First-principles data

HfV8Mo3 [P3m1, #156], neutral Mo vacancy (next to 4 Mo and 12 V), 36-atom cell, from the pure elements by r2SCAN+SOC -> E_f 5.56 eV
Ir5In3 [Cmmm, #65], neutral Ir vacancy (site 1 of 3), 32-atom cell, In-rich by PBEsol -> E_f 0.80 eV
Ta2FeB2 [P4/mbm], neutral Ta-on-Fe antisite, 30-atom cell, from the pure elements by r2SCAN (remark: doubtful: it includes the strain energy of another functional's geometry) -> E_f 0.96 eV
SrRh4Ga6 [P-6m2, #187], neutral native Sr interstitial, 33-atom cell, from the pure elements by PBEsol (remark: doubtful) -> E_f 4.16 eV
YBr3, neutral Br on the Y site in a sheet, 32-atom cell, Br-rich by LDA (remark: doubtful: it includes the strain energy of another functional's geometry) -> E_f 0.38 eV
YPd2Si [P63/mmc, #194], neutral native Pd interstitial, 32-atom cell, from the pure elements by PET-MAD-S 1.6 (machine-learned potential) -> E_f -0.52 eV
IrB [P63/mmc, #194], neutral Ir vacancy, 32-atom cell, Ir-rich by r2SCAN -> E_f 1.91 eV
Cr3HfTi2N6 [P3m1, #156], neutral Ti vacancy (site 2 of 2), 48-atom cell, from the pure elements by PBEsol -> E_f 3.76 eV
Ga2MnWO8 [Cmmm], neutral O interstitial, 24-atom cell, from the pure elements by r2SCAN -> E_f 2.32 eV
NbW3S6Se2 [Imm2, #44], neutral W vacancy (next to 3 S and 3 Se), 24-atom cell, from the pure elements by r2SCAN (remark: doubtful: it includes the strain energy of another functional's geometry) -> E_f 5.12 eV
Li2SnGeS4 [Cm, #8], neutral native Sn interstitial, 32-atom cell, from the pure elements by rev-vdW-DF2 (remark: doubtful: it includes the strain energy of another functional's geometry) -> E_f 2.29 eV
RhNiCu2Al4 [Amm2, #38], neutral Rh vacancy, 32-atom cell, from the pure elements by r2SCAN -> E_f 2.13 eV
ZrFe [Pm-3m, #221], neutral Fe vacancy, 32-atom cell, Zr-rich by MACE-MPA-0 (machine-learned potential) -> E_f 0.63 eV
Mg4La2IrCu [Amm2], neutral Mg vacancy (next to 2 Cu, 1 Ir, 5 La and 4 Mg), 24-atom cell, from the pure elements by r2SCAN+SOC (remark: doubtful: it includes the strain energy of another functional's geometry) -> E_f 1.56 eV
SrMgAl3 [I-4m2, #119], neutral Mg on the Al site (4-fold site), 45-atom cell, from the pure elements by optB88-vdW (remark: doubtful: it includes the strain energy of another functional's geometry) -> E_f 0.37 eV
SrCaGa4O8 [Imm2, #44], neutral Sr on the Ga site, 28-atom cell, from the pure elements by r2SCAN -> E_f 1.84 eV